Calculated properties

r2SCAN gives Mn3SnH (111) [No. 221] a surface energy per unit area of 1.01 J m-2.
G0W0 from PBEsol gives Pt2AuZn4 [Cmmm] (start: PBEsol) an electron lifetime at 2 eV (G0W0 on PBEsol) of 9.6 fs, an electron IMFP at 2 eV from PBEsol-based G0W0 of 9.2 nm, a hole lifetime at 2 eV (G0W0 on PBEsol) of 12.1 fs, an inelastic mean free path λ_h for holes at 2 eV from one-shot GW with a PBEsol starting point of 4.3 nm and an electron IMFP at 5 eV from PBEsol-based G0W0 of 3.13 nm.